DFT results

| Crystal | Space group | System | Theory | Remark | Result |
|---|---|---|---|---|---|
| HfZrO4 | Pc | Sc_Hf-V_O, O site, CN = 2 Hf + 1 Zr, ⟨d⟩ = 2.11 Å, M = 1 μB (q = +2) and 0 μB (q = +1) | HISS | the host also self-traps holes; such values missed their lab check | vertical photoionization energy for hole emission from charge state +2 2.43 eV |
| m-ZrO2 | - | Se_O, at the O site with 4 Zr neighbors (average distance 2.21 Å), spin moment 0 μB in the +4 charge state and 1 μB in the +3 charge state, with the +3 charge state in a metastable structure | r²SCAN | it has rearranged away from the named sites; one charge is never the lowest (negative U); the host also self-traps holes; such energies were too low in their lab check | vertical photoionization energy for hole emission from charge state +4 3.64 eV |